[dielectric-dependent range-separated hybrid r2SCAN] W-site Ca in free-standing 2H-WSe2 single layer (remark: such values missed their lab check): transition level above valence band (-1/-2) = 2.17 eV, transition level below conduction band (-1/-2) = 0.41 eV, transition level relative to the vacuum level (-1/-2) = -3.60 eV